Simulation summary

restructured variant of non-crystalline Si₃N₄ carrying both NH and F, one impact of a neutral 5 eV O atom, incident along the normal, on a line that passes 1.77 Å from H 0.7 Å above the top and 1.30 Å from N at the top, slab at 0 K by r2SCAN molecular dynamics (remark: not checked against measurements; one trajectory, not a mean; a learned potential made the glass) -> relaxed vertical depth of the O left in or on the host, below its highest atom, negative above -0.2 angstrom, count of broken slab bonds among the remaining atoms after relaxation 1, number of new bonds in the slab between the atoms that remain, after relaxing 1